Simulation summary

C_i near the SiO2/4H-SiC(1-100) interface, 0.9 Å into the 4H-SiC from interface 1, bonded to 3 C at charge +2, bonded to 3 C + 1 Si at charge -2 | HSE06 (remark: one site in one model; includes a wider rearrangement of the stack; the defect moves or rebonds away from this site; this method missed its lab check) | +2/+1 trap level above the valence band edge of 4H-SiC 0.54 eV | ε(+2/+1) relative to the conduction band minimum of 4H-SiC, measured downward 2.59 eV | (+2/+1) charge transition level above the VBM of amorphous SiO2 2.69 eV | E_CBM(a-SiO2) − ε(+2/+1) 4.78 eV | +1/0 trap level above the valence band edge of 4H-SiC 1.58 eV | ε(+1/0) relative to the conduction band minimum of 4H-SiC, measured downward 1.55 eV
C_i near the Al2O3/4H-SiC(0001) interface, 1.0 Å into the amorphous Al2O3 from interface 1, the Si face, (0001), of 4H-SiC against Al2O3, bonded to 1 O + 1 Si at charge +2, bonded to 1 Al + 1 H + 1 O + 1 Si at charge -2 | HISS (remark: one site in one model; includes a wider rearrangement of the stack; the defect moves or rebonds away from this site; not converged with the cell's size; the same calculation in HSE06 missed its lab check) | -1/-2 trap level above the valence band edge of 4H-SiC 3.28 eV